First-principles data

At the RPBE level, the (110) face of CoBe₄Si (F4̄3m, no. 216) shows an adsorption energy of whole H2O in RPBE of -0.84 eV.

At the RPBE level, the (110) face of Rh₃Cd₂P (P4₁32, no. 213) shows an adsorption energy of whole H2O in RPBE of -0.28 eV.

According to RPBE, the (01-11) surface of ZrCu2P2 (P-3m1) has an adsorption energy of whole H2O in RPBE of -0.43 eV.